When the band of the O-H stretch of OH bonded to two Al (2 modes per cell) at the reacting site after the step O-SiMe3* + ZnEt2 → O-ZnEt* + SiMe3Et (earlier: SiMe3(NMe2) binds at O-H and loses NMe2 as HNMe2) on hydroxylated α-Al2O3(0001) surface with 15.3 bridging OH groups per nm² (1.4 nm² supercell) is calculated with r2SCAN+rVV10 (remark: the product may have lower forms), the d_avg of the bonds involved in the stretching mode is 0.957 Å and the longitudinal Cartesian force constant between the bonded atoms is 51.2 eV/Å².